Calculations on VCu3 [Pm-3m] with PET-OMat-S (machine-learned potential) yield a K0 of 113 GPa.
Calculations on Hg3Pb4S3Se4 [R3m] with SevenNet-0 (machine-learned potential) yield an atomic volume of 27.4 Å^3/atom.
With PET-OMat-S (machine-learned potential), we obtain for YNi3Si2 [P6/mmm] a K0 of 151 GPa.
Calculations on MgAl2GeN4 [I-42m] with LDA (remark: doubtful) yield an orientationally averaged effective hole mass (harmonic average) of 0.729 m_e.